When ordered Ta₀.₅Nb₀.₅P [Pc] is calculated with PBEsol, the unit-cell parameter a is 4.688 Å, the cell parameter along the b axis is 4.688 Å and the lattice constant c is 6.111 Å.

We ran PBE+D3(BJ) on a neutral vacancy on the selenium sublattice (VSe) (site 1 of 5) in Al₆Se₅S [Cm] (relative to the pure elements, supercell of 36 atoms) and found that its formation energy is 3.12 eV.